Simulation summary

With transition-state theory on rev-vdW-DF2//r²SCAN+rVV10, we obtain for the reaction O-H* + ZrCl4 → O-ZrCl3* + HCl at a full inhibitor layer of (dimethylamino)trimethylsilane (bound by SiMe3(NMe2) + H* → SiC3H9* + C2H7N; 2.5 per nm²), less one molecule per cell, on amorphous HfO2 film surface with an areal OH density of 6.7/nm² (in-plane cell area 1.19 nm², pressure of the gas 10 Pa) (remark: not checked against measurements; one patch of a glass that a learned potential made; with estimated vibrations) a log10 of the net rate per site in s⁻¹, ignoring competing reactions (150 °C) of 4.1, a log10 of the net rate per site in s⁻¹, ignoring competing reactions (250 °C) of 4.2 and a log10 of the net rate per site in s⁻¹, ignoring competing reactions (350 °C) of 4.1.